| Formula | Space group | System | Method | Remark | Ionization potential [eV] |
|---|---|---|---|---|---|
| CuWO4 | P2_1/c | (0 0 1) slab, 10.5 Å film | PBEsol | not the ground state | 6.62 |
| KTlCdSnTe4 | I222 | (0 1 0) slab, 8.4 Å film | HSE06 | - | 6.02 |